Computed values

We ran r2SCAN meta-GGA on a (001) slab of CaPt<sub>3</sub>Si<sub>2</sub> (calcium platinum silicide) in C2/m and found that its work function is 3.07 eV.